Calculated properties

Within DFT (PBEsol), CoAl (#59) is found to have a lowest optical phonon at the zone centre (negative if imaginary) of 132.3 cm⁻¹.
Cu2HfP2 (P-3m1) (at 4 GPa) was studied in DFT (r2SCAN), where its lowest optical phonon at the zone centre (negative if imaginary) equals 118.3 cm⁻¹.